The reaction Ni* + 2 Cl* + 2 NH3(g) → NiCl2(NH3)2(g) at the added Ni atom (originally bonded to 4 Cl) on NiCl2(10-14) with one added NiCl2 unit (surface unit cell of 1.44 nm²) was studied in rev-vdW-DF2//r2SCAN+rVV10 (remark: not checked against measurements; another spin state is close in energy; its electronic state is in doubt), where its overall reaction energy per removed atom equals -1.55 eV.
The etch reaction LaF3(s) + 2 H2(g) → LaH2F(g) + 2 HF(g) of LaF3(s) (space group P-3c1) was studied in HSE06-D3(BJ)//r2SCAN+rVV10 (remark: only r2SCAN+rVV10 has a lab check's verdict), where its overall reaction energy per removed atom equals 9.11 eV.
Within RPBE//r2SCAN+rVV10, the reaction Zn* + 2 Hhfac(g) → Zn vacancy holding 2 H + Zn(hfac)2(g) at a top Zn atom (originally bonded to 3 O) on adsorbate-free wurtzite ZnO(10-10) (surface unit cell of 1.34 nm²) (remark: r2SCAN+rVV10 missed its lab check on which materials etch; a structure isn't fully relaxed) is found to have an overall reaction energy per removed atom of -1.11 eV.
Within RPBE//r2SCAN+rVV10, the etch reaction AlF3(s) + 3 C2H6(g) → Al(C2H5)3(g) + 3 HF(g) of AlF3(s) (space group R-3c) (remark: only r2SCAN+rVV10 has a lab check's verdict) is found to have an overall reaction energy per removed atom of 7.81 eV.